Calculations on polar Pca2₁ ZrO₂ containing Tb on 12.5% of cation sites together with compensating O-site vacancies on 3.12% of O sites (unstressed, one Zr₂₈Tb₄O₆₂ special quasi-random structure, single-domain, long axis labelled 1, positive 3 along the polarization relative to the fluorite parent phase) with LDA (remark: not checked against measurements; a more distorted form of the stress-free polar phase is lower) yield an elastic stiffness C11 of 325 GPa, an elastic stiffness C22 of 374 GPa, an elastic stiffness C33 of 385 GPa, an elastic stiffness C23 of 144 GPa, an elastic stiffness C13 of 135 GPa and an elastic stiffness C12 of 156 GPa. With r2SCAN, we obtain for a vacancy of Si next to interstitial H in β-Si3N4 (space group P63/m) (net spin 1 μB at charge 0 and 0 μB at charge -1) (remark: from an extrapolated curve; such barriers missed their lab check, and real ones can be far lower) a classical hole trapping barrier from configuration-coordinate potential energy curves, defect charge -1 before capture of 0.00 eV and a non-radiative hole-capture barrier by Marcus theory, starting from charge state -1 of 0.00 eV.